r2SCAN+rVV10 run on GaMe3 adsorbed on α-cristobalite SiO2(101) with 4.9 F per nm², coverage 0.61 per nm², intact finished: total Bader charge summed over the adsorbate atoms, net of nuclear charge = 0.03 e, vacuum energy level shift on adsorption = -0.01 eV
r2SCAN+rVV10 run on Ti(OiPr)4 adsorbed on Ru(0001), with a full layer of H in fcc hollows, intact molecule, surface coverage 0.63 nm^-2 finished: total Bader charge summed over the adsorbate atoms, net of nuclear charge = -0.01 e, adsorption-induced work function change = -0.91 eV
r2SCAN+rVV10 run on WCl5 adsorbed on hydroxylated anatase TiO2(001), with 4.7 terminal OH per nm², coverage 0.78 per nm², intact (remark: the real surface's reconstruction is left out; a bond of the surface opens) finished: total Bader charge summed over the adsorbate atoms, net of nuclear charge = -0.31 e, vacuum energy level shift on adsorption = 0.53 eV, adsorbate magnetic moment, Hirshfeld spin analysis, magnitude = 0.99 Bohr magnetons
r2SCAN+rVV10 run on MeOH adsorbed on fluorinated α-Al2O3(0001), with 15.3 bridging F per nm², intact molecule, surface coverage 0.73 nm^-2 finished: total Bader charge summed over the adsorbate atoms, net of nuclear charge = 0.02 e, vacuum energy level shift on adsorption = -0.28 eV
rev-vdW-DF2 run on CCCC(CF₂)O on Al-terminated θ-CuAl₂(001) finished: q_Bader(ads) = -3.46 e, ΔΦ_ads at an area of 1.46 nm² per adsorbate = 0.58 eV, largest harmonic frequency of the adsorbed species = 1686 cm⁻¹
rev-vdW-DF2 run on Rh(111) with adsorbed CHCO finished: q_Bader(ads) = -0.32 e, ΔΦ_ads at an area of 1.01 nm² per adsorbate = 0.22 eV, largest harmonic frequency of the adsorbed species = 2968 cm⁻¹
rev-vdW-DF2 run on adsorbed CH₂N on N/Ti-terminated TiN(100) finished: q_Bader(ads) = -0.56 e, ΔΦ_ads at an area of 1.07 nm² per adsorbate = 0.19 eV, largest harmonic frequency of the adsorbed species = 2861 cm⁻¹
rev-vdW-DF2 run on MoCp adsorbed on Si-terminated Mo5Si3(110) finished: q_Bader(ads) = 0.24 e, ΔΦ_ads at an area of 1.01 nm² per adsorbate = -0.55 eV, largest harmonic frequency of the adsorbed species = 3160 cm⁻¹
rev-vdW-DF2 run on CCC adsorbed on Al-terminated Al3Ta(110) finished: q_Bader(ads) = -2.89 e, ΔΦ_ads at an area of 1.4 nm² per adsorbate = 0.12 eV, largest harmonic frequency of the adsorbed species = 1731 cm⁻¹
rev-vdW-DF2 run on adsorbed CH₃CH on silicon-terminated MoSi₂(10-11) (hexagonal polymorph) finished: q_Bader(ads) = -1.17 e, ΔΦ_ads at an area of 1.07 nm² per adsorbate = -0.37 eV, largest harmonic frequency of the adsorbed species = 2995 cm⁻¹
rev-vdW-DF2 run on IrO adsorbed on Ir(111) finished: q_Bader(ads) = -0.05 e, ΔΦ_ads at an area of 1.03 nm² per adsorbate = 0.37 eV, largest harmonic frequency of the adsorbed species = 922 cm⁻¹
r2SCAN+rVV10 run on HF adsorbed on fluorinated rutile SnO2(110), with 4.7 terminal F and 4.7 bridging F per nm², coverage 0.78 per nm², intact finished: total Bader charge summed over the adsorbate atoms, net of nuclear charge = -0.01 e, vacuum energy level shift on adsorption = 0.01 eV
r2SCAN+rVV10 run on H₂ adsorbed on H-terminated Ge(100)-(2×1) with one H per dimer atom, intact molecule, surface coverage 0.78 nm^-2 finished: total Bader charge summed over the adsorbate atoms, net of nuclear charge = -0.01 e, vacuum energy level shift on adsorption = 0.00 eV
rev-vdW-DF2 run on Mo(110) with adsorbed OSiO finished: q_Bader(ads) = -1.51 e, ΔΦ_ads at an area of 1.12 nm² per adsorbate = -0.03 eV, largest harmonic frequency of the adsorbed species = 561 cm⁻¹
r2SCAN+rVV10 run on NH₂ adsorbed on the clean Pd(111) surface, intact molecule, surface coverage 0.95 nm^-2 finished: total Bader charge summed over the adsorbate atoms, net of nuclear charge = -0.21 e, adsorption-induced work function change = -0.47 eV, adsorbate magnetic moment, Hirshfeld spin analysis, magnitude = 0.00 Bohr magnetons
r2SCAN+rVV10 run on CH₄ on the bare InP(110) surface, intact molecule, surface coverage 0.68 nm^-2 finished: total Bader charge summed over the adsorbate atoms, net of nuclear charge = -0.01 e, vacuum energy level shift on adsorption = -0.14 eV
r2SCAN+rVV10 run on clean Si₀.₅Ge₀.₅(100)-p(2×2) with buckled dimers and adsorbed O₂, intact molecule, surface coverage 0.82 nm^-2 (remark: one random arrangement of the alloy; at best metastable, as a reacted form is lower in r2SCAN+rVV10) finished: total Bader charge summed over the adsorbate atoms, net of nuclear charge = -1.42 e, vacuum energy level shift on adsorption = 0.43 eV, adsorbate magnetic moment, Hirshfeld spin analysis, magnitude = 0.00 Bohr magnetons
r2SCAN+rVV10 run on HNMe2 adsorbed on Si(111), with one Cl on each top Si atom, intact molecule, surface coverage 0.87 nm^-2 finished: total Bader charge summed over the adsorbate atoms, net of nuclear charge = 0.00 e, vacuum energy level shift on adsorption = 0.19 eV
rev-vdW-DF2 run on adsorbed CH₃N(CH₂)CHCHNCH₃ on Co/Si-terminated CoSi(100) finished: q_Bader(ads) = -0.61 e, ΔΦ_ads at an area of 1.17 nm² per adsorbate = -1.29 eV, largest harmonic frequency of the adsorbed species = 3084 cm⁻¹
r2SCAN+rVV10 run on HCOOH/a-Si₂N₂O (surface groups per nm²: 1.7 NH₂, 3.4 OH, 3.4 NH), intact molecule, surface coverage 0.85 nm^-2 (remark: one small patch, and a learned potential made the glass; the surface is metastable, as it has a lower form) finished: total Bader charge summed over the adsorbate atoms, net of nuclear charge = -0.07 e, vacuum energy level shift on adsorption = 0.12 eV
r2SCAN+rVV10 run on AsH₃ adsorbed on OH-terminated amorphous InGaZnO₄ (6.9 OH nm⁻²), intact molecule, surface coverage 0.86 nm^-2 (remark: one small patch, and a learned potential made the glass; the surface is metastable, as it has a lower form) finished: total Bader charge summed over the adsorbate atoms, net of nuclear charge = 0.06 e, vacuum energy level shift on adsorption = -0.16 eV
r2SCAN+rVV10 run on EtNH2 adsorbed on β-Si3N4(0001) with 6.0 NH2 and 6.0 NH per nm², intact molecule, surface coverage 0.67 nm^-2 finished: total Bader charge summed over the adsorbate atoms, net of nuclear charge = -0.01 e, vacuum energy level shift on adsorption = 0.12 eV
r2SCAN+rVV10 run on MeSH adsorbed on bare Co(0001), intact molecule, surface coverage 1.19 nm^-2 (remark: at best metastable, as a reacted form is lower in r2SCAN+rVV10) finished: total Bader charge summed over the adsorbate atoms, net of nuclear charge = -0.07 e, adsorption-induced work function change = -1.29 eV, adsorbate magnetic moment, Hirshfeld spin analysis, magnitude = 0.03 Bohr magnetons
rev-vdW-DF2 run on Ru(cyclo[C(CHCH3)CHCHCHCH])(EtCp) adsorbed on Al-terminated RuAl(100) (remark: a bond is so stretched that an adsorbate may be little more than its pieces) finished: q_Bader(ads) = -2.65 e, ΔΦ_ads at an area of 1.61 nm² per adsorbate = -0.05 eV, largest harmonic frequency of the adsorbed species = 3141 cm⁻¹
rev-vdW-DF2 run on Al-terminated Al₃Ti(110) surface with adsorbed Al(CH₃CH(CH₂)CH₃)Cl finished: q_Bader(ads) = -0.56 e, ΔΦ_ads at an area of 1.4 nm² per adsorbate = -0.01 eV, largest harmonic frequency of the adsorbed species = 3000 cm⁻¹
r2SCAN+rVV10 run on InEt3 adsorbed on hydroxylated wurtzite ZnO(10-10), with 3.0 terminal OH, 3.0 bridging OH and 3.0 H2O per nm², intact molecule, surface coverage 0.75 nm^-2 finished: total Bader charge summed over the adsorbate atoms, net of nuclear charge = -0.06 e, vacuum energy level shift on adsorption = 0.35 eV
rev-vdW-DF2 run on SiBrI₂ on tetragonal WSi₂(112) with Si termination finished: q_Bader(ads) = -0.37 e, ΔΦ_ads at an area of 1.24 nm² per adsorbate = -0.14 eV, largest harmonic frequency of the adsorbed species = 390 cm⁻¹
rev-vdW-DF2 run on SiN(CH₃)₂ adsorbate on a Si/Ti-terminated (131) slab of C54-type TiSi₂ (bulk axes a < b < c) finished: q_Bader(ads) = -0.28 e, ΔΦ_ads at an area of 1.11 nm² per adsorbate = -0.40 eV, largest harmonic frequency of the adsorbed species = 3014 cm⁻¹
rev-vdW-DF2 run on Cp adsorbed on Si-terminated PtSi(011) (axes b < a < c) finished: q_Bader(ads) = -1.09 e, ΔΦ_ads at an area of 1.58 nm² per adsorbate = -0.40 eV, largest harmonic frequency of the adsorbed species = 3115 cm⁻¹
r2SCAN+rVV10 run on F atom adsorbed on bare GaN(10-10), coverage of 1.01 × 10¹⁴ cm⁻² finished: total Bader charge summed over the adsorbate atoms, net of nuclear charge = -0.75 e, vacuum energy level shift on adsorption = 0.61 eV, adsorbate magnetic moment, Hirshfeld spin analysis, magnitude = 0.01 Bohr magnetons
r2SCAN+rVV10 run on acetylacetone (enol) adsorbed on bare monoclinic ZrO2(-111), intact molecule, surface coverage 0.75 nm^-2 (remark: at best metastable, as a reacted form is lower in r2SCAN+rVV10) finished: total Bader charge summed over the adsorbate atoms, net of nuclear charge = -0.11 e, vacuum energy level shift on adsorption = -0.21 eV
rev-vdW-DF2 run on CH3CO adsorbed on Co/Si-terminated CoSi2(110) finished: q_Bader(ads) = -1.13 e, ΔΦ_ads at an area of 1.21 nm² per adsorbate = -0.39 eV, largest harmonic frequency of the adsorbed species = 3042 cm⁻¹